| Compound | Space group | System | Functional | Remark | Result |
|---|---|---|---|---|---|
| BaBi₂O₄ | C2/m | Nb atom occupying a Bi lattice site | the study of a defect in HSE06 (with r2SCAN+rVV10's lattice and size correction) | - | donor ionisation energy EC − ED calculated with HSE06 1.16 eV; min(ET − EV, EC − ET) for the deepest defect level in HSE06 1.16 eV |
| In4GeS4 | Pa-3 | interstitial H | a hydrogen-like model (on r2SCAN's band mass) | a hydrogen-like estimate | donor ionisation energy EC − ED calculated with HSE06 0.02 eV; min(ET − EV, EC − ET) for the deepest defect level in HSE06 0.02 eV |
| Bi₇Ta₃O₁₈ | P1 | Mo atom occupying a Ta lattice site | the study of a defect in HSE06 (with r2SCAN's lattice and size correction) | - | donor ionisation energy EC − ED calculated with HSE06 1.55 eV; defect acceptor charge transition level (CTL) relative to EV from the HSE06 hybrid functional 2.76 eV; min(ET − EV, EC − ET) for the deepest defect level in HSE06 1.55 eV |
| molybdenum sulfide selenide | P3̄m1 | Cl atom occupying a Se lattice site | the study of a defect in HSE06 (with r2SCAN+rVV10's lattice and size correction) | - | donor ionisation energy EC − ED calculated with HSE06 0.63 eV; defect acceptor charge transition level (CTL) relative to EV from the HSE06 hybrid functional 1.27 eV; min(ET − EV, EC − ET) for the deepest defect level in HSE06 0.63 eV |
| SnSiO3 | P2/c | Cl on O's site | the study of a defect in HSE06 (with r2SCAN's lattice and size correction) | - | donor ionisation energy EC − ED calculated with HSE06 0.75 eV; defect acceptor charge transition level (CTL) relative to EV from the HSE06 hybrid functional 2.74 eV; min(ET − EV, EC − ET) for the deepest defect level in HSE06 0.75 eV |
| MgZn₂Te₃ | Cc | Na interstitial | the study of a defect in HSE06 (with r2SCAN+rVV10's lattice and size correction) | - | donor ionisation energy EC − ED calculated with HSE06 0.24 eV; defect acceptor charge transition level (CTL) relative to EV from the HSE06 hybrid functional 2.35 eV; min(ET − EV, EC − ET) for the deepest defect level in HSE06 0.24 eV |
| SbAsSe₃ | Pnma | interstitial As | a hydrogen-like model (on r2SCAN+rVV10's band mass) | a hydrogen-like estimate | donor ionisation energy EC − ED calculated with HSE06 0.00 eV |
| cotunnite HfO2 | Pnma | Ti on Hf's site | the study of a defect in HSE06 (with r2SCAN's lattice and size correction) | - | donor ionisation energy EC − ED calculated with HSE06 4.01 eV; defect acceptor charge transition level (CTL) relative to EV from the HSE06 hybrid functional 3.24 eV; min(ET − EV, EC − ET) for the deepest defect level in HSE06 1.76 eV |
| CdBeSe2 | Pna21 | Ti on Be's site | the study of a defect in HSE06 (with r2SCAN's lattice and size correction) | - | donor ionisation energy EC − ED calculated with HSE06 1.13 eV; min(ET − EV, EC − ET) for the deepest defect level in HSE06 1.13 eV |
| 1T-HfS2 | P-3m1 | Cl on S's site | the study of a defect in HSE06 (with r2SCAN+rVV10's lattice and size correction) | - | donor ionisation energy EC − ED calculated with HSE06 0.15 eV; min(ET − EV, EC − ET) for the deepest defect level in HSE06 0.15 eV |
| barium pyrovanadate | P1̄ | Sb atom occupying a vanadium lattice site | the study of a defect in HSE06 (with r2SCAN's lattice and size correction) | - | donor ionisation energy EC − ED calculated with HSE06 4.55 eV; defect acceptor charge transition level (CTL) relative to EV from the HSE06 hybrid functional 4.18 eV; min(ET − EV, EC − ET) for the deepest defect level in HSE06 1.09 eV |
| SnGe₄O₉ | C2 | Sb atom occupying a Sn lattice site | the study of a defect in HSE06 (with r2SCAN's lattice and size correction) | - | donor ionisation energy EC − ED calculated with HSE06 1.70 eV; defect acceptor charge transition level (CTL) relative to EV from the HSE06 hybrid functional 3.05 eV; min(ET − EV, EC − ET) for the deepest defect level in HSE06 1.70 eV |